compound	symmetry	case	method	remark	result
gallium mononitride (GaN)	-	boron at the gallium position, charge +1, spin 1/2, about C3v symmetry, nucleus: Ga with 4 N at 1.95 Å, 4.35 Å from the atom with the most spin, mean of 6 alike	HSE	-	CQ(⁶⁹Ga) 1.35 MHz; EFG asymmetry parameter η 0.41; spin-up minus spin-down electron count in the atom's Voronoi cell 0.001 electrons; d-orbital spin population in the atom's PAW sphere 0.001 electrons
indium gallium zinc oxide (InGaZnO4)	No. 10	interstitial oxygen, Ga and Zn ordered in rows, charge +1, spin 1/2, about Cs symmetry, nucleus: Ga with 5 O at 1.87 to 2.04 Å, 2.04 Å from the atom with the most spin	DD-PBE0 on HSE06 geometries	the state is in doubt	CQ(⁶⁹Ga) 7.17 MHz; spin-up minus spin-down electron count in the atom's Voronoi cell -0.001 electrons
beta-Ga2O3	C2/m	Cr on Ga's site, charge +1, spin 1, on the Ga site with 6 O at a mean 2.00 Å, about Cs symmetry, nucleus: Ga with 4 O at 1.82 to 1.89 Å, 3.32 Å from the atom with the most spin, mean of 2 alike	HSE	-	CQ(⁶⁹Ga) 23.4 MHz; EFG asymmetry parameter η 0.89; spin-up minus spin-down electron count in the atom's Voronoi cell 0.004 electrons; s-orbital spin population in the atom's PAW sphere 0.002 electrons; l = 1 component of the spin population in the atom's PAW sphere 0.003 electrons
quartz (silicon(IV) oxide)	No. 154	complex formed by boron at the silicon position and gallium at the silicon position, charge -1, spin 1/2, about C1 symmetry, nucleus: Ga with 4 O at 1.78 to 1.91 Å, part of the defect, 1.91 Å from the atom with the most spin	HSE	-	CQ(⁶⁹Ga) 29.9 MHz; EFG asymmetry parameter η 0.31; spin-up minus spin-down electron count in the atom's Voronoi cell -0.004 electrons; s-orbital spin population in the atom's PAW sphere -0.005 electrons; l = 1 component of the spin population in the atom's PAW sphere -0.010 electrons; d-orbital spin population in the atom's PAW sphere 0.005 electrons